Simulation summary

The Ge(Ti) defect (site 2 of 2) in Ni3Ti-type TiPt3 (site fraction 1/12) was studied in optB88-vdW (remark: doubtful: it includes the strain energy of another functional's geometry), where its substitution energy equals 2.69 eV.
Within r2SCAN+rVV10, the As(S) defect in tetragonal K2Li2SSe in #99 (site fraction 1/4) (remark: doubtful: it includes the strain energy of another functional's geometry) is found to have a substitution energy of 3.27 eV.
Within r2SCAN-L, the Al(Si) defect in hexagonal Co3Si in #194 (site fraction 1/6) (remark: doubtful: the cells may be in different spin or electronic states, so their differences needn't come from the stated change) is found to have a substitution energy of -0.13 eV.
The Au(Cd) defect in cinnabar-type CdTe (site fraction 1/12) was studied in PET-MAD-S 1.6 (machine-learned potential), where its substitution energy equals 1.24 eV.